DFT results

| crystal | system | method | remark | result |
|---|---|---|---|---|
| *CH2CHCH + *O → *CHCHCH + *OH on Ir(100) | - | harmonic transition-state theory on optB88-vdW//rev-vdW-DF2 | the same calculation in rev-vdW-DF2 missed its lab check on barriers | log10 of the forward rate constant in s⁻¹ (200 °C, per site at unit coverages) 2.9; log10 of the forward rate constant in s⁻¹ (300 °C, per site at unit coverages) 4.7; log10 of the forward rate constant in s⁻¹ (400 °C, per site at unit coverages) 6.0; log10 of the backward rate constant in s⁻¹ (300 °C, per site at unit coverages) -0.1 |
| reaction Rh(EtCp)(cod)* + O* → Rh(EtCp)* + cyclo[CH(O)CH2CH2CHCHCH2CH2CH]* on Rh(211) precovered with 7.9 O per nm² | 1.78 nm² cell, cod: 1,5-cyclooctadiene | harmonic transition-state theory on RPBE//rev-vdW-DF2 | the layer rearranges into a higher form than its reference, and a lower one may exist; the barrier may be too high, as the path starts above the reactants' lowest state; only an estimate, as no saddle converged; may be too fast, as any rise to the separated fragments isn't counted | log10 of the forward rate constant in s⁻¹ (200 °C, per site at unit coverages) -12.7; log10 of the forward rate constant in s⁻¹ (300 °C, per site at unit coverages) -8.0; log10 of the forward rate constant in s⁻¹ (400 °C, per site at unit coverages) -4.7 |